DFT results

Q: What does HSE12 give for rhombohedral ZrV2MgO6 (#146) (alternating spin-up and spin-down (10-10) planes)?
A: The largest single-site spin moment (m_max) is 1.844 Bohr magnetons.

Task: estimate the AM05 result for orthorhombic Pd3FeB4 (#25) (FM configuration).
Answer: largest single-site spin moment (m_max) 1.205 Bohr magnetons

Task: estimate the HSE06 result for rhombohedral MnLa2CdO6 (#146) (R3 chemical order, 71% hetero-pairs).
Answer: largest single-site spin moment (m_max) 2.791 Bohr magnetons and relative energy E_rel (reference: R-3 ordering) 139.2 meV per atom

Q: What does PBEsol give for tetragonal NiBa2Ge2O7 (#113)?
A: The largest single-site spin moment (m_max) is 1.535 Bohr magnetons.

Q: What does BLYP give for Ba2ScFeO6 (P4/mmm) (spins 120° spiral)?
A: The largest single-site spin moment (m_max) is 2.565 Bohr magnetons.

Q: What does HSE06 give for Na2AuCoO4 (Pm) (at 6 GPa)?
A: The largest single-site spin moment (m_max) is 1.765 Bohr magnetons.

Q: What does LDA give for cubic InCoZrMg (#216) (constrained to the MgZrIrIn lattice) (remark: doubtful)?
A: The largest single-site spin moment (m_max) is 0.000 Bohr magnetons, the C11 is 127.8 GPa and the C12 is 77.17 GPa.

Task: estimate the PBEsol result for monoclinic MnCa2S3 (#12) (at a pressure of 6 GPa).
Answer: largest single-site spin moment (m_max) 4.099 Bohr magnetons

Q: What does PBEsol give for rhodochrosite (MnCO3) (#167) (-1% strain applied along the [0001] axis)?
A: The largest single-site spin moment (m_max) is 4.448 Bohr magnetons, the ΔE vs. the undeformed cell is 0.373 meV per atom and the tension-positive uniaxial stress is -0.872 GPa.
In the lab, unstrained MnCO3 (calcite, R-3c) shows an ordered moment of 5 μB (for Mn).

Q: What does HSE06 give for orthorhombic HMnOBr (#36)?
A: The largest single-site spin moment (m_max) is 4.587 Bohr magnetons.

Task: estimate the SOGGA result for triclinic C10H22MnN4O16P4 (#2) (at a pressure of 7.5 GPa).
Answer: largest single-site spin moment (m_max) 4.474 Bohr magnetons

Task: estimate the HSE06 result for VIn3O6 (R3) (spins alternating (10-11) planes).
Answer: largest single-site spin moment (m_max) 1.843 Bohr magnetons